compound; symmetry; system; method; remark; result
SiCl₃N(CH₃)₂(ads) → SiCl₂N(CH₃)₂(ads) + Cl(ads) on Si-terminated CoSi₂(111); -; -; optB88-vdW//rev-vdW-DF2; not checked against measurements; reaction energy for separately adsorbed reactants and products -0.91 eV
gaseous GeHI2; -; name: diiodogermyl radical; ωB97X-D3(BJ); -; "stockholder (Hirshfeld) charge on Ge 0.20 e; stockholder (Hirshfeld) charge on H -0.04 e; Hirshfeld atomic charge of each I -0.08 e; Hirshfeld spin density on Ge 0.60; Hirshfeld spin density on H 0.08; per-atom I Hirshfeld spin population 0.16"
amorphous phase of InGaZnO₄ (3 K/ps quench); -; "Zn atom (neighbours O at 1.97, 2.05, 2.14 and 2.32 Å; H at 1.65 Å; nearest metal Zn at 2.70 Å; 1.65 Å from the defect) at interstitial H (charge -1; as H on metal; nearest metals Zn at 1.6 Å, Zn at 1.8 Å, Ga at 3.0 Å, Zn at 3.4 Å and Zn at 3.4 Å)"; LAK ΔSCF on r²SCAN geometries; "not checked against measurements; a learned potential made the glass; usually not the lowest form at this charge; includes a lasting rearrangement of the glass; without the cell's charged background, about 0.2 eV higher per unit of positive charge"; Zn 2p core-level binding energy shift relative to the Zn average in the defect-free film 0.17 eV
gaseous tBuCHO; -; name: 2,2-dimethylpropanal; binary-encounter-Bethe (BEB) theory on Hartree-Fock orbitals with an ωB97M-V threshold; not checked against measurements; electron ionization (EI) cross-section peak energy 81 eV
Cu_4 cluster adsorbed on Ti(0001); -; lowest-energy structure found, unreacted with the surface; DFT-PBEsol; "the same calculation in r2SCAN+rVV10 missed its lab check; the program warned about an electronic state; the slab's magnetism may be an artefact"; "energy per atom to break the cluster up completely into isolated adatoms on the surface 0.20 eV; energy to remove one atom from the cluster as an isolated adatom 0.33 eV; E_f/atom, referenced to the bulk metal -0.01 eV; energy released per atom on forming the adsorbed cluster from free gas-phase atoms (positive if exothermic) 4.09 eV; reaction energy for dissociation into adsorbed fragments of 2 and 2 atoms 0.34 eV"
wurtzite CdSe; P63mc; Ta on Cd's site; G0W0 from r²SCAN + r²SCAN+rVV10 relaxation energies; "spin-orbit coupling matters here, and is left out; less sure for a partly filled d or f shell; an unsure finite-size correction; not converged with the cell's size; not checked against measurements"; (3+/2+) level relative to the valence band maximum 0.91 eV
a-In–Ga–Zn–O with cation ratio In:Ga:Zn = 1:3:6; -; "Zn atom (bonded to 3 O and 1 H; to 4 O without the defect; 1.85 Å from the defect) at an O vacancy holding two H (charge +2; as one H on metal and a hydroxyl; the missing O was bonded to 1 In, 1 Ga and 2 Zn; nearest metals Ga at 1.9 Å, Zn at 2.0 Å, Zn at 2.2 Å, In at 3.1 Å and Ga at 3.5 Å)"; DFT-r2SCAN; "not checked against measurements; a learned potential made the glass; without the cell's charged background, about 0.2 eV higher per unit of positive charge; with the core hole its sign may differ"; "initial-state zinc 1s core-electron binding energy minus its mean value in the film without defects 1.17 eV; initial-state contribution to the Zn 1s binding energy shift, referenced to the same atom with no defect present 0.95 eV"
fifth intermediate in the aqueous cleavage of the Si-N bond of Si(NH2)3-NHSi(CH3)3 (a cluster model of SiCN) by water (helped by H3PO4); -; "3 further explicit waters, etchant at 1 mol/L, associative path; at this point: adduct"; ωB97M-V/SMD//B3LYP-D4; -; "Si-N WBO (bond to leaving group) 0.69; partial charge on the central Si from IAO population analysis 1.73 e; intrinsic atomic orbital (IAO) charge of the departing nitrogen -1.17 e"
gas-phase dissociation Mo(EtCp)2⁻ → Mo(EtCp)⁻ + EtCp; -; -; ωB97M-V//ωB97X-D3(BJ); not checked against measurements; 0 K dissociation energy 5.06 eV
one zinc atom on an unsupported 1H-WS₂ monolayer with a pair of sulfur vacancies stacked directly above one another in the two faces; -; adatom binding site, substrate supercell of 79 atoms; HSE06+rVV10 on r²SCAN+rVV10 geometries; -; "HOMO energy referenced to vacuum at the atom-bearing face -5.93 eV; E_LUMO vs. vacuum level on the side with the atom -4.38 eV"
gas-phase reaction BMeF2 → BMeF + F; -; -; a collision-limit estimate on ωB97M(2)//PBE0-D3(BJ); not checked against measurements; "log10 of an upper bound on the high-pressure rate constant in s⁻¹ at 200 °C -61.5; log10 of an upper bound on the high-pressure rate constant in s⁻¹ at 300 °C -47.7; log10 of an upper bound on the high-pressure rate constant in s⁻¹ at 400 °C -38.0"
gas-phase ion-pair dissociation e⁻ + PtF₂ → PtF⁺ + F⁻ + e⁻; -; -; B2GP-PLYP-D3(BJ)//ωB97X-D3(BJ); "not checked against measurements; a ground state's spin is unsure"; thermodynamic energy threshold E_thr at 0 K 11.05 eV
gas-phase dissociation AuMe(CNMe) → AuMe + CNMe; -; CNMe: methyl isocyanide; r²SCAN-D4//ωB97X-D3(BJ); not checked against measurements; energy required to break the bond at T = 0 K 1.99 eV
adsorbed PtCl₂(CO)₂ on the Si-terminated (011) facet of PtSi (axes chosen so that b < a < c); -; -; r²SCAN+rVV10//rev-vdW-DF2; "the same calculation in rev-vdW-DF2 missed its lab check on binding energies; a pose with a barely broken bond is lower; some starts fell apart, so it may be short-lived"; "Gibbs adsorption energy within the harmonic approximation at 200 °C and 10 Pa -0.76 eV; Gibbs adsorption energy within the harmonic approximation at 300 °C and 10 Pa -0.49 eV; Gibbs adsorption energy within the harmonic approximation at 400 °C and 10 Pa -0.23 eV"
single O atom inserted into amorphous Ta₅₀C₂₅N₂₅; -; averaged over the simulated samples, no tunneling contribution; PBEsol + harmonic transition-state theory on rescaled r²SCAN geometries and vibrations; "not checked against measurements; a saddle's energy may be too low, if the glass itself settled; a most stable site has a host atom moved to another place, and a lower one may have been missed; mostly host atoms move at a saddle, so the prefactor is poor; for H in metallic glasses such barriers are mostly above the measured ones; a learned potential made the glass; may be off by several orders of magnitude"; "log10 diff. coeff. (m²/s) at 25 °C -49.7; log10 diff. coeff. (m²/s) at 100 °C -41.1; log10 diff. coeff. (m²/s) at 400 °C -25.7"
Ru at the Σ5 (310)[001] symmetric tilt boundary in body-centred cubic Mo; -; areal solute density 1.27 atoms/nm²; DFT-PBEsol; the same calculation in r2SCAN missed its lab check; segregation energy at the most favorable segregation site, referenced to the lowest-energy bulk Mo site (negative means segregation is favorable) -0.66 eV